Crystal  Symmetry  System  Theory  Remark  Result
α-cristobalite SiO2(101) with 4.9 Si-H per nm²  -  surface O atom (bonded to 2 Si; level with the surface's top heavy atom; one of 4 alike)  r2SCAN on r2SCAN+rVV10 geometries  -  ground-state QTAIM charge of O -1.62 e; final-state Bader charge of O, including the core-hole charge -0.89 e
a-SiCN:H (39 at.% H, Si$_{36}$N$_{22}$C$_{28}$H$_{54}$)  -  reaction Si-H + HCl → Si-Cl + H2 of one molecule with one Si-H bond, at one 1.49 Å bond picked as typical, with the attacked Si bonded to 2 H and 2 C, and the leaving H to 1 Si  r2SCAN+rVV10  the glass is a bond-switching model  calculated band gap E$_g$ at Γ of the pristine host (no molecule present) 3.89 eV; calculated Γ-point band gap of the supercell in the pre-reaction complex 3.94 eV; calculated E$_g$(Γ) at the transition state 3.29 eV; calculated Γ-point band gap of the product supercell 3.91 eV
gas-phase reaction Nb((CH3)3CN)(N(CH3)2)3 → NbH((CH3)3CN)(N(CH3)2)2 + CH3NCH2  -  -  CCSD(T)//PBE0-D3(BJ)  not checked against measurements  heat of reaction, ΔH, at 298 K 175.3 kJ/mol
zincblende Ge$_{0.5}$Si$_{0.5}$  -  Nb$_\text{Si}$, ordered model, charge -1, 2 unpaired electrons  PBEsol  from a small supercell, whose images affect the defect strongly  isotropic on-site force constant of Nb 13.5 eV/Å²
single Ge adatom on bare Ge(100), with buckled dimers (p(2×2))  -  -  rev-vdW-DF2  not checked against measurements  E$_{ads}$ (vs. isolated atom, negative = bound) -3.340 eV
Al$_2$PtHf$_6$  P-62m  r2SCAN structure  r2SCAN + spin-orbit coupling  -  areal ballistic conductance for transport normal to the (0001) plane 0.890 ×10¹⁵ S/m²; areal ballistic conductance for transport normal to the (10-10) plane 0.223 ×10¹⁵ S/m²; areal ballistic conductance for transport normal to the (11-20) plane 0.224 ×10¹⁵ S/m²; areal ballistic conductance for transport normal to the (10-11) plane 0.812 ×10¹⁵ S/m²
V_O near the interface of Al$_2$O$_3$ with cation-terminated In$_{0.5}$Ga$_{0.5}$As(001)  -  2.0 Å into the amorphous Al2O3 from interface 1, the upper cation-terminated (001) face of In0.5Ga0.5As against Al2O3, total charge +1, reaction: H in the O vacancy → the vacancy + H on a nearby anion  r²SCAN  one path at one site in one model; the reactants have a lower arrangement; the products have a lower arrangement; only H's modes are counted; not checked against measurements  zero-point energy contribution to the forward reaction barrier for hydrogen (¹H) -0.061 eV; zero-point energy correction to the forward activation energy, with deuterium -0.043 eV; ΔE$_{ZPE}$,rev (H) -0.145 eV; ZPE correction to the reverse activation energy (D) -0.102 eV; zero-point energy of the products minus that of the reactants, with hydrogen 0.084 eV; reaction ZPE change, products minus reactants, with D 0.059 eV
β-Si$_3$N$_4$(0001) surface with OH and NH densities of 6.0 and 6.0 nm⁻², respectively  -  reaction O-H* + HfCl4 → O-HfCl3* + HCl at a full inhibitor layer of (dimethylamino)trimethylsilane (bound by SiMe3(NMe2) + H* → SiC3H9* + C2H7N; 2.0 per nm²), 1.50 nm² cell, gas at 10 Pa  transition-state theory on optB88-vdW//r2SCAN+rVV10  not checked against measurements; from a constrained structure, not a true saddle; the slab has a lower form; with estimated vibrations  Arrhenius activation energy E$_a$ with the adsorbed state as initial state, T = 250 °C 1.23 eV; log10 of the first-order rate constant for reaction of the adsorbed species, in s⁻¹, at 250 °C -0.3; lg of the reactive collision probability at the surface at 250 °C -13.7
monoclinic HfO$_2$  -  S$_\text{O}$–N$_\text{O}$, charge +1, on the O site with 3 Hf at 2.04 to 2.14 Å, atom: Hf with 5 O at 2.06 to 2.22 Å, 1 N at 2.22 Å and 1 S at 2.42 Å, 2.2 Å from the defect  HSE06 ΔSCF on r2SCAN geometries  such values missed their lab check, which had only other elements; the frozen core may make Hf's shifts 10 to 20% too large  binding-energy shift of the Hf 4f photoemission peak from its position in the defect-free material -0.17 eV
an O vacancy in amorphous In-Ga-Zn oxide (In:Ga:Zn = 1:2:1)  -  171-atom sample no. 2  HSE06 + transition-state theory with r2SCAN prefactors  a learned potential made the glass; not checked against measurements; corrected for the glass's own relaxation  log D (base 10, D in cm²/s) at 100 °C with E$_F$ pinned at the CBM and trapping in the 0 charge state -18.8; log D (base 10, D in cm²/s) at 200 °C with E$_F$ pinned at the CBM and trapping in the 0 charge state -15.3; log D (base 10, D in cm²/s) at 300 °C with E$_F$ pinned at the CBM and trapping in the 0 charge state -13.2; log D (base 10, D in cm²/s) at 400 °C with E$_F$ pinned at the CBM and trapping in the 0 charge state -11.7
Bi-doped monoclinic ZrO$_2$ (P21/c) with Bi on 6.25% of cation sites and charge-compensating vacancies on 1.56% of O sites  -  stress-free, one quasi-random Zr30Bi2O63 cell  r²SCAN  -  ε$_r$^S (static, mean) 21.1; lowest eigenvalue of the clamped static dielectric tensor 17.6; second-largest principal static permittivity at constant strain 22.3; largest principal static dielectric constant at fixed strain 23.4
an extra Li atom in amorphous SiOₓ with x = 1.5  -  Fermi level at mid-gap  PBEsol on r2SCAN geometries  not checked against measurements; the glass is a bond-switching model  q of the most stable charge state 1 e